Computed values

When Y5AsSe4 in Immm is calculated with r2SCAN+rVV10, the bulk modulus is 86 GPa.

We ran r2SCAN on Bi2Al4O9 in Pbam and found that its hole self-trapping energy is 0.55 eV and its depth of the self-trapped hole's level is 1.73 eV.